First-principles data

r2SCAN run on NbRu₂Pd (P4/mmm) finished: volume-normalized absorption cross section of a small nanosphere in water (400–700 nm) = 7.0 μm²/μm³, volume-normalized absorption cross section of a small nanosphere in water (700–1350 nm) = 3.1 μm²/μm³